First-principles data

DFT-LDA gives a nanosheet of HfTe$_{2}$ [No. 164] (4-layer stack) an electron work function of 5.0 eV.
DFT (PBEsol) predicts that the Ti$_{2}$NbAl$_{3}$ (10$\bar{1}$0) surface [No. 164] (11.7-Å-thick slab) has an electron work function of 4.1 eV.